Computed values

When a Zn atom (bonded to 4 O; 2.70 Å from the defect) at interstitial H (charge +1; as a hydroxyl; nearest metals Ga at 2.5 Å, In at 2.7 Å, Zn at 2.7 Å, Zn at 2.7 Å and Zn at 2.9 Å) in amorphous In-Ga-Zn oxide (In:Ga:Zn = 1:1:2) is calculated with r2SCAN (remark: not checked against measurements; a learned potential made the glass; without the cell's charged background, about 0.2 eV higher per unit of positive charge; with the core hole its sign may differ), the ΔE_B(Zn 1s, initial state) with respect to the pristine-film Zn average is 0.34 eV and the defect-induced initial-state shift in the Zn 1s binding energy of the same atom is 0.35 eV.
When the band of the antisymmetric Si-O stretch of O bonded to two Si (mixed with the Si-O stretch of OH bonded to Si; bend of OH bonded to Si; the lower in wavenumber of 2 such; 2 modes per cell) at the reacting site after the step O-H* + O-Si(nPr)Cl2* → (O)2Si(nPr)Cl* + HCl (earlier: Si(nPr)Cl3 binds at O-H and loses Cl as HCl) on amorphous SiO2 with 4.1 OH/nm² (computational cell 1.5 nm² in area) is calculated with PBEsol (remark: not checked against measurements; one small patch, and a learned potential made the glass; the product may have lower forms), the IR intensity per cell from the dynamic dipole normal to the surface is 73 km/mol.
We ran r2SCAN on an ordered alloy formed by replacing 1 out of every 8 As atoms with Si in GaAs in F-43m (modeled as electrically neutral Ga8As7Si in a F-43m cell) (remark: good to about 1 Å³) and found that its volume difference from the pure host crystal per silicon atom is -1.6 Å3.
We ran rev-vdW-DF2 on the reaction of adsorbed CH3OH with adsorbed Br to give adsorbed CH3O and adsorbed HBr on Mo(321) pre-covered with 6.3 Br atoms per nm² (slab area 1.11 × 10⁻¹⁴ cm² per cell) (remark: this method missed its lab check on clean surfaces' barriers) and found that its activation energy relative to the separately adsorbed reactants is 0.79 eV and its E_a of the reverse step, with the products adsorbed apart as the reference is 0.11 eV.
When chlorine interstitial migration in MoN in Pnma (Cl on the N site with that atom kicked out in the ground state, along the fastest diffusion direction, [010], at 1 bar Cl2, assuming a dilute solution and no compound formation) is calculated with RPBE + harmonic transition-state theory on rescaled r2SCAN geometries and vibrations (remark: not checked against measurements; the defect's cell may have distorted, which slightly raises its energy; the small cell strains the interstitial, raising its energy; the small cell strains the saddle, raising its energy; an unconverged hop may be higher; a lower path may have been missed), the log10 permeability in atoms/(m·s) at 100 °C is -126.1, the log10 permeability in atoms/(m·s) at 400 °C is -62.3 and the log10 permeability in atoms/(m·s) at 800 °C is -32.6.
We ran r2SCAN+rVV10 + spin-orbit coupling on OH on Se's site in free-standing monolayer GeSe (puckered) (remark: one charge is never the lowest in HSE06 (negative U); such values missed their lab check) and found that its E(+1/0) - E_VBM is 0.62 eV, its E_CBM - E(+1/0) is 0.95 eV, its (+1/0) charge transition level relative to the vacuum level is -4.35 eV, its E(0/-1) - E_VBM is 0.58 eV, its E_CBM - E(0/-1) is 0.99 eV and its (0/-1) charge transition level relative to the vacuum level is -4.39 eV.
When a Ga vacancy with added 2 H near the interface of Al2O3 on GaN(0001) (3.4 Å deep in GaN, interface 1, Ga-face (0001) GaN/Al2O3) is calculated with r2SCAN (remark: one site in one model; the defect moves or rebonds away from this site; includes a wider rearrangement of the stack; not checked against measurements), the passivation reaction energy relative to H2 molecules, with the Fermi level at GaN midgap (negative if exothermic) is -5.00 eV.
We ran binary-encounter-Bethe (BEB) theory on G0W0 levels//ωB97X-D3(BJ) on gaseous MeSH (name: methanethiol) (remark: not checked against measurements) and found that its total electron-impact ionization cross section Q_ion(70 eV) is 7.53 Å², its total electron-impact ionization cross section Q_ion(100 eV) is 7.13 Å², its total electron-impact ionization cross section Q_ion(200 eV) is 5.42 Å², its total electron-impact ionization cross section Q_ion(500 eV) is 3.07 Å² and its total electron-impact ionization cross section Q_ion(1000 eV) is 1.83 Å².
We ran r2SCAN+rVV10 on rutile TiO2 codoped with 1 Sc_Ti and 1 Sb_Ti per 16 f.u. (lowest-energy arrangement found, fully relaxed cell, space group Fmm2, axes of the ideal rutile cell with a ≤ b) (remark: not checked against measurements; functionals disagree on whether it's polar; its symmetry isn't settled; undoped rutile TiO2 comes out much too soft; includes local shifts around the defects) and found that its mean Ti polar displacement along the a axis is 0.000 Å, its avg. Ti polar shift ∥ b is 0.000 Å and its site-averaged Ti polar displacement δ_c is 0.020 Å.
We ran rev-vdW-DF2 on the band of the O-H stretch of weakly hydrogen-bonded OH bonded to Al and Hf (one mode per cell) at the reacting site after the step O-H* + AlEt3 → O-AlEt2* + C2H6 on hydroxylated m-HfO2(-111) with 2.3 terminal and 2.3 bridging OH groups per nm² (computational cell 1.3 nm² in area) (remark: the product may have lower forms) and found that its average length of the stretching bonds is 0.977 Å.
When tin diffusion via vacancies in ZrC in Fm-3m (at a C lattice site with a paired C vacancy, rich limits bounded by the pure elements or by spontaneously forming vacancies, no competing compounds included) is calculated with optB86b-vdW on r2SCAN geometries (remark: the same calculation in r2SCAN missed its lab check; diffusion in real samples may be far faster), the E_a for diffusion, equilibrium c_v, Zr-rich is 2.99 eV and the E_a for diffusion, equilibrium c_v, C-rich is 4.18 eV.
We ran r2SCAN+rVV10 on the reaction Te-O + HF → Te-F + H-O of one molecule with one Te-O bond in amorphous-phase TeO2 (in the cleavage product of an individual 1.89 Å Te–O bond chosen for a low-lying transition state, target Te bearing 4 O, departing O shared by 2 Te, bridging angle 107°) (remark: a learned potential made the glass) and found that its Te(attacked)–O(leaving) distance is 3.44 Å, its interatomic distance from the attacked Te center to the F of the reacting molecule is 2.01 Å, its F–H distance (F from the molecule, H the transferred atom) is 2.78 Å and its separation between the departing oxygen and the hydrogen being transferred is 0.98 Å.
We ran PBEsol on (Li, Al) co-doped layered hexagonal ZnO with 25% Li and 25% Al on the cation sites, layers held flat (σ = 0, single SQS configuration, Zn24Li12Al12O48) (remark: not checked against measurements) and found that its lattice parameter a is 3.388 Å and its unit-cell parameter c is 4.214 Å.
We ran HSE06 on r2SCAN+rVV10 geometries on layered hexagonal (held flat) AlN with Zn on 8.33% of the cation sites and Sn on 8.33% of the cation sites (stress-free, one quasi-random Al40Zn4Sn4N48 cell) (remark: not checked against measurements) and found that its energy above the wurtzite phase is 258.2 meV per formula unit.
We ran DD-r2SCAN on a substitutional ruthenium impurity at the silicon site (Ru_Si) in 4H-SiC (at the h site of Si, total magnetic moment 1 μ_B for q = +1 and 0 μ_B for q = 0) (remark: such values missed their lab check) and found that its relaxation energy in charge state +1, from the equilibrium geometry of charge state 0 is 0.24 eV, its S_HR in charge state +1, from the geometry of charge state 0 is 2.9, its effective harmonic phonon energy of the q = +1 potential energy curve in the +1/0 configuration coordinate diagram is 71 meV, its relaxation energy in charge state 0, from the equilibrium geometry of charge state +1 is 0.24 eV, its S_HR in charge state 0, from the geometry of charge state +1 is 2.9 and its effective harmonic phonon energy of the q = 0 potential energy curve in the +1/0 configuration coordinate diagram is 72 meV.
We ran LAK ΔSCF on r2SCAN geometries on an In atom (with a share of the trapped electrons; neighbours O at 2.13, 2.14, 2.17 and 2.19 Å; nearest metal In at 2.72 Å; 1.77 Å from the defect) at an O vacancy (charge 0; the missing O was bonded to 3 In; nearest metals In at 1.8 Å, In at 2.0 Å, In at 2.5 Å, Zn at 3.4 Å and Ga at 3.5 Å) in amorphous multicomponent oxide with In, Ga and Zn cations in a mole ratio of 2:3:1 (remark: not checked against measurements; a learned potential made the glass) and found that its ΔE_B(In 3d) with respect to the pristine-film In average is -0.17 eV.
When the reaction HI* → H* + I* on Rh(111) precovered with 2.5 Me-amd per nm² (1.57 nm² cell, Me-amd: N,N'-dimethylacetamidinate) is calculated with harmonic transition-state theory on optB88-vdW//rev-vdW-DF2 (remark: the same calculation in rev-vdW-DF2 missed its lab check on clean surfaces' barriers; the saddle is mainly another motion than the bond's breaking), the 200 °C forward rate constant, log10(k/s⁻¹) is 12.2, the 300 °C forward rate constant, log10(k/s⁻¹) is 12.3, the 400 °C forward rate constant, log10(k/s⁻¹) is 12.3 and the lg(k_rev/s⁻¹) at 300 °C, site-normalised, unit coverages is -4.3.
When a C atom (in a molecule with no bond to the surface; bonded to 3 H and Si; 1.5 Å above the adsorbate-free surface's top heavy atom) of intact adsorbed SiMe3(OMe) on Ru(0001) surface with a 1/4 ML p(2×2) oxygen adlayer in hcp hollow sites (adsorbed at a surface density of 0.99 × 10¹⁴ per cm²) is calculated with RPBE ΔSCF on r2SCAN+rVV10 geometries (remark: not checked against measurements), the core-level C 1s binding-energy shift (relative to C bonded to 3 H and Si in gaseous SiMe3(OMe), after adding the adsorbate-free surface's work function) is -0.93 eV.
We ran transition-state theory with Eckart tunneling on PW6B95-D3(BJ)//ωB97X-D3(BJ) on the gas-phase protolysis WH2Cp2 + (CH3)2NNH2 → WH(CH3N(CH3)NH)Cp2 + H2 (remark: the same calculation in ωB97M-V missed its lab check on rates) and found that its log10 rate constant (cm3 molecule-1 s-1, 100 °C, high-P limit) is -51.6, its log10 rate constant (cm3 molecule-1 s-1, 200 °C, high-P limit) is -43.9, its log10 rate constant (cm3 molecule-1 s-1, 300 °C, high-P limit) is -38.8 and its log10 rate constant (cm3 molecule-1 s-1, 400 °C, high-P limit) is -35.3.
We ran r2SCAN with a full core hole on an O atom (neighbours Zn at 1.97 Å (which has 4 O), Zn at 2.01 Å (4 O), In at 2.11 Å (5 O), In at 2.22 Å (5 O)) in amorphous In-Zn oxide (In:Zn = 1:5) (defect-free, quenched sample 3, 1 eV broadening, energy scale calibrated to ZnO's measured peak) (remark: not checked against measurements; a learned potential made the glass) and found that its O K-edge absorption cross section at the 1st of 3 peaks is 0.83 Mb, its σ_abs at O K-edge peak 2 of 3 is 0.85 Mb and its O K-edge XANES peak cross-section (peak 3 of 3) is 0.47 Mb.
We ran r2SCAN on wurtzite AlN doped with Si (6.25% of cation sites), charge-compensated by cation vacancies (2.08% of cation sites) (uniform switching path through layered-hexagonal, (0001) film, ε_biax = 0%, one quasirandom Al44Si3N48 cell) (remark: the same calculation in r2SCAN+rVV10 missed its lab check; real films switch at far lower fields) and found that its homogeneous-switching coercive field from the path's steepest slope, forward is 37.6 MV/cm and its backward intrinsic coercive field (maximum-slope estimate from the switching path) is 37.6 MV/cm.
We ran LC-ωPBE-D3(BJ)/SMD//B3LYP-D4 on the aqueous cleavage of the Si-O bond of Si(OH)3-OH by F⁻ with NH4⁺ (3 additional explicit water molecules, 1 M preassociated etchant, alternative associative pathway, not the lowest path found) (remark: this method missed its lab check; a structure keeps a stray imaginary mode) and found that its Gibbs free energy barrier at 25 °C (largest rise from the reactants or any preceding minimum) is 61.3 kJ mol⁻¹.
When the gas-phase protolysis SiH2(CH3)2 + H2 → SiH3CH3 + CH4 is calculated with transition-state theory with Eckart tunneling on ωB97M-V//ωB97X-D3(BJ) (remark: this method missed its lab check on rates), the log10 rate constant (cm3 molecule-1 s-1, 100 °C, high-P limit) is -52.9, the log10 rate constant (cm3 molecule-1 s-1, 200 °C, high-P limit) is -44.6, the log10 rate constant (cm3 molecule-1 s-1, 300 °C, high-P limit) is -38.9 and the log10 rate constant (cm3 molecule-1 s-1, 400 °C, high-P limit) is -34.9.
We ran LAK on r2SCAN+rVV10 geometries on 2H-MoSe2 (space group P63/mmc) with Mn replacing 4.17% of the Mo atoms (6.7×10²⁰ cm⁻³) (bulk layered material, dopants in the neutral charge state, periodically repeated, pristine-host r2SCAN+rVV10 cell, C2v (mm2) point symmetry at the dopant site, without SOC) (remark: not checked against measurements; another form is close in energy, and other methods may prefer it; the valence band edge is ill-defined) and found that its energy shift on doping of the lowest component of the split valence band maximum in the majority-spin channel is -0.205 eV, its spectral wt. (lowest VB-edge sublevel, maj. spin) is 55 %, its majority-spin VB edge shift (doped − undoped), second-lowest split level is 0.147 eV, its 2nd-lowest E_v sublevel spectral weight (majority spin) is 29 %, its doping-induced shift of the third-lowest level of the split top of the valence band, majority-spin is 0.584 eV and its majority-spin spectral weight of the third-lowest split valence-band-edge level is 13 %.
We ran RPBE on magnesium diffusion in bulk face-centered cubic aluminum (remark: the same calculation in r2SCAN missed its lab check) and found that its energy of substitutional Mg relative to the lowest-energy Mg configuration there is 0.00 eV and its excess energy of the Mg_Al–V_Al defect complex over the most favorable Mg state there is 0.63 eV.
We ran r2SCAN+rVV10 with PBEsol's Born charges and ε∞ on perovskite BaZrO3 with 2 In substituting for Zr and 1 O vacancy per 8 formula units (lowest-energy configuration found, zero stress, Pmm2, pseudocubic axes a ≤ b ≤ c, single domain at 0 K, clamped strain) (remark: not checked against measurements; the cell is polar, so this may be a frozen ferroelectric's response; its symmetry isn't settled) and found that its ΔD/(ε_0 ΔE) along c between E = ±1 MV/cm is 40.8, its polarization change ΔP along c under an applied field of 1 MV/cm is 3.52 μC cm⁻² and its stored energy density U under an electric field of 1 MV/cm along c is 1.75 J/cm³.
When an O atom (bonded to 2 Si at 1.62 to 1.66 Å with an angle of 130°; 3.3 Å from the defect's centre; 0.8 Å into the amorphous SiO2 from the interface) at a Si dangling bond (backed by three Si) (charge 0; spin moment 1 μB; 0.9 Å into the Si from the interface) in a stack of (001)Si/SiO2 structure at 1.5% equibiaxial compressive strain is calculated with r2SCAN ΔSCF on HSE06 geometries (remark: atoms' shifts narrowly missed their lab check; one small model of the interface; the mean of any spin-split line), the change in the same atom's O 1s binding energy on introducing the defect is 0.00 eV.
When the close-packed A-step edge (square microfacet) on the (111) face of Ni in Fm-3m (obtained from the unreconstructed stepped (112) surface with single-layer steps and 5.7 Å terraces) is calculated with r2SCAN+rVV10 on rescaled PBEsol geometries (remark: this method missed its lab check), the E_step per period along the step is 475 meV and the step line energy is 193.5 meV/Å.
When gas-phase abstraction from B(CH3)3 by CF3 to form B(CH2)(CH3)2 and CHF3 is calculated with transition-state theory with Eckart tunneling on PW6B95-D3(BJ)//ωB97X-D3(BJ), the log10 rate constant (cm3 molecule-1 s-1, 100 °C, high-P limit) is -16.7, the log10 rate constant (cm3 molecule-1 s-1, 200 °C, high-P limit) is -16.2, the log10 rate constant (cm3 molecule-1 s-1, 300 °C, high-P limit) is -15.8 and the log10 rate constant (cm3 molecule-1 s-1, 400 °C, high-P limit) is -15.4.
When R3m InGaZnO4 with La substituted for 6.25% of the Zn atoms (7.7×10²⁰ cm⁻³) (crystal with separate Ga and Zn layers, neutral dopants in a periodic supercell, undoped r2SCAN lattice parameters, without SOC) is calculated with TASK on r2SCAN geometries (remark: not checked against measurements), the Fermi level relative to the conduction band minimum of the undoped host at the same electron concentration with a jellium background is 0.925 eV.
We ran r2SCAN on HSE06 geometries on Au on Ga's site in beta-Ga2O3 in C2/m (charge +1, spin 1/2, on the Ga site with 6 O at a mean 2.00 Å, about C1 symmetry, nucleus: Ga with 6 O at 1.91 to 2.15 Å, 3.13 Å from the atom with the most spin) and found that its ⁶⁹Ga quadrupole coupling constant is 8.96 MHz and its net unpaired spin inside the atomic Voronoi polyhedron is -0.001 electrons.
When a Ga atom (bonded to 4 O; 3.12 Å from the defect) at an O vacancy holding one H (charge -1; as H on metal; the missing O was bonded to 1 In, 1 Ga and 1 Zn; nearest metals Ga at 1.5 Å, In at 1.8 Å, Zn at 2.3 Å, In at 3.4 Å and Ga at 3.6 Å) in amorphous multicomponent oxide with In, Ga and Zn cations in a mole ratio of 1:4:1 is calculated with LAK on r2SCAN geometries (remark: such values missed their lab check; a learned potential made the glass; metals trap two of the electrons, and in HSE06 such forms are almost never as stable as charge +1), the ⁷¹Ga NMR quadrupolar coupling parameter C_Q is -17.0 MHz.